{"formula": "Pt4Ag", "case": "(101) film, about 10 Å thick ({531} on the underlying cubic axes)", "xc": "HISS", "calculated band gap [eV]": 0.0}